{"compound": "CHCC(ads) → CCC(ads) + H(ads) on Al-terminated D023-ZrAl3(110)", "method": "optB88-vdW//rev-vdW-DF2", "remark": "the same calculation in rev-vdW-DF2 missed its lab check", "activation energy from the adsorbed reactant [eV]": 1.08}
{"compound": "elementary step SiI3CH2CHCH2* → CH2CHCH2* + SiI3* on CoSi2(110) with mixed Co/Si termination", "method": "RPBE//rev-vdW-DF2", "activation energy from the adsorbed reactant [eV]": 1.32, "transition-state level on the energy profile, with the gas-phase reactant as zero [eV]": 1.32}
{"compound": "reaction Pt(CH3)3(Cp)* → Pt(CH3)2(Cp)* + CH3* on Si-terminated PtSi(011) (axes b < a < c) precovered with 15.8 Si per nm²", "system": "lateral cell area: 1.58 nm²", "method": "RPBE//rev-vdW-DF2", "remark": "the surface itself rearranges; the search may have missed a lower arrangement of the layer; the reactant is unbound in this method, so this means little", "activation energy from the adsorbed reactant [eV]": 0.60}
{"compound": "the reaction TiI4* → TiI3* + I* on Al-terminated γ-TiAl(110) precovered with 8.8 CH3 per nm²", "system": "1.37 nm² cell", "method": "rev-vdW-DF2", "remark": "this method missed its lab check on clean surfaces' barriers; the surface itself rearranges; the layer rearranges into a lower form than its reference; the layer has a lower arrangement that the search missed; counts from the reactant's rearranged layer; the search may have missed a lower arrangement of the layer; may include a further rebuilding of the surface; the layer is metastable; DFT didn't follow the whole path", "activation energy from the adsorbed reactant [eV]": 0.48}
{"compound": "the reaction CH3CH(CH3)O* → CH3C(CH3)O* + H* on Si/Ti-terminated Ti5Si3(0001)", "method": "RPBE//rev-vdW-DF2", "remark": "the program warned about an electronic state; the barrier may be too low, as DFT didn't follow the whole path", "activation energy from the adsorbed reactant [eV]": 1.12}
{"compound": "the reaction CH3CHCH3* → CH3CHCH2* + H* on N/Ti-terminated TiN(100)", "method": "optB88-vdW//rev-vdW-DF2", "remark": "the same calculation in rev-vdW-DF2 missed its lab check", "activation energy from the adsorbed reactant [eV]": 1.22}
{"compound": "Ni(PF3)_ads → Ni_ads + PF3_ads step on the Al-terminated Ni2Al3(10-11) surface", "method": "optB88-vdW//rev-vdW-DF2", "remark": "the same calculation in rev-vdW-DF2 missed its lab check; the barrier may be too low, as DFT didn't follow the whole path; an earlier saddle may be higher", "activation energy from the adsorbed reactant [eV]": 0.90}
{"compound": "HCOOH(ad) → COOH(ad) + H(ad) on EtCp/Rh(211) (EtCp precoverage 1.7 × 10¹⁴ cm⁻²)", "system": "lateral cell area: 1.78 nm²", "method": "RPBE//rev-vdW-DF2", "activation energy from the adsorbed reactant [eV]": 0.19, "reverse E_a relative to isolated adsorbed products [eV]": 0.88}
{"compound": "the reaction MoH2Cp2* → MoHCp2* + H* on Si-terminated tetragonal MoSi2(112) precovered with 6.1 Cl per nm²", "system": "1.65 nm² cell", "method": "rev-vdW-DF2", "remark": "this method missed its lab check on clean surfaces' barriers; the surface itself rearranges; includes a transfer of charge that depends on the cell, and is probably overstated; the layer rearranges into a higher form than its reference, and a lower one may exist; the search may have missed a lower arrangement of the layer; may include a further rebuilding of the surface; getting through the layer probably has a higher barrier", "activation energy from the adsorbed reactant [eV]": 0.44}
{"compound": "reaction Ru(acac)2(CO)2* → Ru(acac)2(CO)* + CO* on Al-terminated RuAl(100) precovered with 4.3 C2H5 per nm²", "system": "1.61 nm² cell, acac: acetylacetonate", "method": "r²SCAN+rVV10//rev-vdW-DF2", "remark": "the same calculation in rev-vdW-DF2 missed its lab check on clean surfaces' barriers", "activation energy from the adsorbed reactant [eV]": 2.36, "transition-state level on the energy profile, with the gas-phase reactant as zero [eV]": 0.60}
{"compound": "Al(CH3)2Cl* → Al(CH3)2* + Cl* on Al/Ir-terminated IrAl(110) with 7.8 preadsorbed CH3 per nm²", "system": "lateral cell area: 1.02 nm²", "method": "optB88-vdW//rev-vdW-DF2", "remark": "the same calculation in rev-vdW-DF2 missed its lab check on clean surfaces' barriers; the surface itself rearranges; the layer rearranges into a higher form than its reference, and a lower one may exist", "activation energy from the adsorbed reactant [eV]": 2.46, "transition-state level on the energy profile, with the gas-phase reactant as zero [eV]": 1.77}
{"compound": "dissociation of adsorbed SiH3SiHSiH3 to adsorbed SiH3SiH and SiH3 on Sc/Si-terminated ScSi(010) (c < a < b setting)", "method": "RPBE//rev-vdW-DF2", "activation energy from the adsorbed reactant [eV]": 0.47}
{"compound": "reaction [CH3][N]1[SiH2]2[N]([CH3])[C]12[CH3]* → [CH3][N]1[SiH]2[N]([CH3])[C]12[CH3]* + H* on Ni/Si-terminated NiSi(010) (axes b < a < c)", "method": "r²SCAN+rVV10//rev-vdW-DF2", "remark": "the same calculation in rev-vdW-DF2 missed its lab check; a bond is so stretched that an adsorbate may be little more than its pieces", "activation energy from the adsorbed reactant [eV]": 0.19}
{"compound": "step Mo(N(CH3)2)3(NH3)* -> Mo(N(CH3)2)3(NH2)* + H* on the Mo/N-terminated β-Mo2N(001) slab", "method": "RPBE//rev-vdW-DF2", "remark": "the barrier may be too low, as DFT didn't follow the whole path", "activation energy from the adsorbed reactant [eV]": 1.21}
{"compound": "dissociation of adsorbed Ir(CH2CHCH2)(CO)3 into adsorbed Ir(CH2CCH2)(CO)3 and H on O-precovered Ir(211) (7.7 O atoms per nm²)", "system": "lateral cell area: 1.82 nm²", "method": "rev-vdW-DF2", "remark": "this method missed its lab check on clean surfaces' barriers; an adsorbed state may be short-lived; it may split as it lands; the barrier may be too high, as the path starts above the reactants' lowest state", "activation energy from the adsorbed reactant [eV]": 0.78}
{"compound": "the reaction Hf(CH3O)(MeCp)2(NH)* → Hf(MeCp)2(NH)* + CH3O* on Hf/N-terminated HfN(100)", "method": "r²SCAN+rVV10//rev-vdW-DF2", "remark": "the same calculation in rev-vdW-DF2 missed its lab check; the barrier may be too low, as DFT didn't follow the whole path", "activation energy from the adsorbed reactant [eV]": 1.31}
{"compound": "reaction Mo(CH3C(CH2)(CH3)N)((CH3)3CN)(N(CH3)2)2* → Mo((CH3)3CN)(N(CH3)2)2* + CH3C(CH2)(CH3)N* on Si-terminated Mo5Si3(110)", "method": "RPBE//rev-vdW-DF2", "activation energy from the adsorbed reactant [eV]": 0.07}
{"compound": "the reaction MoO2I2* → MoOI2* + O* on Mo(110) precovered with 10.7 NH per nm²", "system": "1.12 nm² cell", "method": "optB88-vdW//rev-vdW-DF2", "remark": "the same calculation in rev-vdW-DF2 missed its lab check on clean surfaces' barriers; the layer rearranges into a higher form than its reference, and a lower one may exist; the saddle has no imaginary mode on a rigid slab", "activation energy from the adsorbed reactant [eV]": 0.32}
{"compound": "dissociation of adsorbed CH3CH2I into adsorbed CH2CH2I and H on Cl-precovered Ru(0001) (5.9 Cl atoms per nm²)", "system": "lateral cell area: 1.02 nm²", "method": "rev-vdW-DF2", "remark": "this method missed its lab check on clean surfaces' barriers; the barrier may be too high, as the path starts above the reactants' lowest state", "activation energy from the adsorbed reactant [eV]": 1.09, "reverse E_a relative to isolated adsorbed products [eV]": 0.56}
{"compound": "reaction Sc(Me-amd)3* → Sc(Me-amd)2* + Me-amd* on Al/Sc-terminated Al3Sc(111) precovered with 2.5 CH3CH(CH2)CH3 per nm²", "system": "2.03 nm² cell, Me-amd: N,N'-dimethylacetamidinate", "method": "optB88-vdW//rev-vdW-DF2", "remark": "the same calculation in rev-vdW-DF2 missed its lab check on clean surfaces' barriers", "activation energy from the adsorbed reactant [eV]": 1.11, "transition-state level on the energy profile, with the gas-phase reactant as zero [eV]": -1.18, "transition-state energy relative to that on the clean surface, both referenced to the gas phase [eV]": 1.43}
{"compound": "the reaction CH3CH2CH3* → CH3CHCH3* + H* on Al/Cu-terminated η2-CuAl(001) (axes b < c < a)", "method": "rev-vdW-DF2", "remark": "this method missed its lab check", "activation energy from the adsorbed reactant [eV]": 1.29, "transition-state level on the energy profile, with the gas-phase reactant as zero [eV]": 0.99}
{"compound": "elementary step SiCl4* → SiCl3* + Cl* on CoSi(100) (Co/Si termination) precovered with 1.9 cyclopentadienyl (Cp) per nm²", "system": "lateral cell area: 1.56 nm²", "method": "RPBE//rev-vdW-DF2", "remark": "DFT didn't follow the whole path; the reactant is unbound in this method, so this means little", "activation energy from the adsorbed reactant [eV]": 0.66}